DFT results

- Al(CH₃CH(CH₂)CH₃)_ads → Al_ads + CH₃CH(CH₂)CH₃_ads on Al₃Ta(110) (Al termination): optB88-vdW//rev-vdW-DF2 (remark: this method puts whole depositions too far uphill) reaction energy E_rxn, non-interacting separate adsorbates -0.08 eV